First-principles data

## BaCu2Se2 in I4/mmm
r2SCAN results
stiffness coefficient c11: 118 GPa
stiffness coefficient c12: 21.8 GPa
stiffness coefficient c13: 43.4 GPa
stiffness coefficient c33: 101 GPa
stiffness coefficient c44: 15.2 GPa
stiffness coefficient c66: 16.2 GPa